Simulation summary

r²SCAN run on GeO4Sn (I41/a), (001) slab, slab thickness = 5.4 Å finished: mean distance to the nearest neighbour = 1.830 Å, distance between the film's outermost nuclei = 4.514 Å, shortest distance between two atoms = 1.787 Å
LDA run on matlockite (ClFPb), (100) slab, slab thickness = 8.0 Å finished: mean distance to the nearest neighbour = 2.505 Å, distance between the film's outermost nuclei = 6.100 Å, shortest distance between two atoms = 2.279 Å